Calculated properties

Formula	System	Method	Remark	Result
H3PO4-induced splitting of Zr(OH)3-OZr(OH)3 (ZrO2 model cluster) at its Zr–O bond under aqueous conditions	1 further explicit water, [etchant] = 1 M, path with the metal binding the incoming group first	r2SCAN-D4/SMD//B3LYP-D4	this method missed its lab check; includes the metal's uptake of water; the metal may hold too few waters; forms with a further bridge, which can be much lower, were left out	G_rel of the reactant complex (RC) at 25 °C, with the infinitely separated reactants set to zero -47.0 kJ mol⁻¹; Gibbs energy change at 25 °C from the separated reactants to the first intermediate (bond uncleaved, metal bearing a new group other than water) -88.2 kJ mol⁻¹; relative Gibbs energy of TS2 (hydrogen transfer, 25 °C, separated reactants as zero) -70.9 kJ mol⁻¹; ΔG of the second intermediate vs. separated reactants (bond intact, new ligand other than H2O on the metal, 25 °C) -86.1 kJ mol⁻¹; TS3 free energy referenced to the free reactants (Zr-O bond making, 25 °C) -68.0 kJ mol⁻¹; G_rel of intermediate 3 (bond intact, new non-H2O ligand on metal, zero at separated reactants, 25 °C) -104.2 kJ mol⁻¹
amorphous indium gallium oxide with an atomic In:Ga ratio of 1:2	In atom (neighbours O at 2.04, 2.15, 2.17, 2.31 and 2.34 Å; nearest metal Ga at 3.39 Å; 1.57 Å from the defect) at an O vacancy (charge +2; the missing O was bonded to 2 In and 1 Ga; nearest metals In at 1.6 Å, Ga at 2.6 Å, In at 2.6 Å, Ga at 3.1 Å and Ga at 3.6 Å)	r2SCAN ΔSCF	not checked against measurements; a learned potential made the glass; includes a lasting rearrangement of the glass; without the cell's charged background, about 0.2 eV higher per unit of positive charge	In 3d core-level shift (CLS) from the mean In binding energy in the pristine film 0.58 eV
gas-phase reaction HfI4 + Si(OH)(CH3)(OSiH3)2 → Hf(OSi(CH3)(OSiH3)2)I3 + HI	second reactant: a molecular model of a silanol beside a methyl; surface modeled: a low-k organosilicate	PBE0-D3(BJ)//ωB97X-D3(BJ)	not checked against measurements; another of the model's groups binds in the highest saddle, which may lie too low	enthalpy of activation at 298 K (singlet pathway, from separated reactants) -23.7 kJ mol⁻¹
amorphous indium zinc oxide with an atomic In:Zn ratio of 1:5	O atom (bonded to 2 In and 2 Zn; 3.30 Å from the defect) at an O vacancy holding two H (charge +2; as one H on metal and a hydroxyl; the missing O was bonded to 2 In and 2 Zn; nearest metals Zn at 1.8 Å, In at 2.4 Å, In at 2.4 Å, Zn at 2.8 Å and Zn at 3.6 Å)	DFT-r2SCAN	such values missed their lab check; a learned potential made the glass	NQCC C_Q for ¹⁷O 4.21 MHz; quadrupole asymmetry parameter η 0.61
amorphous indium gallium oxide with an atomic In:Ga ratio of 2:1	In atom (bonded to 5 O; 3.68 Å from the defect) at an O vacancy holding one H (charge +1; as H on metal; the missing O was bonded to 2 In and 1 Ga; nearest metals In at 1.9 Å, Ga at 2.0 Å, In at 2.5 Å, In at 3.4 Å and In at 3.4 Å)	DFT-r2SCAN	such values missed their lab check, which had only other elements; a learned potential made the glass	¹¹⁵In C_Q -185 MHz; quadrupole asymmetry parameter η 0.41
Co(CO)3(NO) adsorbed on Si-terminated CoSi2(111) precovered with 5.4 N per nm²	A = 1.12 nm²	RPBE//rev-vdW-DF2	the same calculation in rev-vdW-DF2 missed its lab check on clean surfaces; the surface itself rearranges; the layer rearranges into a higher form than its reference, and a lower one may exist; the layer has a lower arrangement that the search missed; may include a further rebuilding of the surface; the layer is metastable; it binds differently on the clean surface	shift in adsorption energy vs. the clean surface (positive if weaker) -0.38 eV
Si(001) 2×1 surface, H-terminated away from the reaction site, with one P atom immediately beneath the site	reaction SiH2Cl2(g) → SiH2Cl* + Cl* (dissociative adsorption) at the two atoms of one dimer (bare Si and bare Si), surface supercell of 2.36 nm²	RPBE//r2SCAN+rVV10	not checked against measurements	ΔE_ads before reaction (negative if bound) 0.29 eV
O vacancy near the interface of SiO2 on both polar faces of 4H-SiC	3.1 Å into the amorphous SiO2 from interface 1, the Si face, (0001), of 4H-SiC against SiO2, total charge 0, reaction: Si-Si + NH3 → Si-NH2 + H-Si	RPBE	one path at one site in one model; the bonds that change differ from those named; an end point may not be fully relaxed; not checked against measurements	saddle-point energy relative to the neutral site and NH3 at infinite separation 2.65 eV